DFT results

According to LAK on r²SCAN geometries, a Ga atom (bonded to 4 O; 3.13 Å from the defect) at an O vacancy holding one H (charge -1; as H on metal; the missing O was bonded to 2 In and 1 Zn; nearest metals Zn at 1.4 Å, Ga at 1.5 Å, In at 2.4 Å, Zn at 2.9 Å and Zn at 3.5 Å) in a-InGaZnO$_{4}$ (cooling rate 3 K/ps) (remark: such values missed their lab check; a learned potential made the glass; metals trap two of the electrons, and in HSE06 such forms are almost never as stable as charge +1) has a NQCC C_Q for Ga-71 of -12.6 MHz.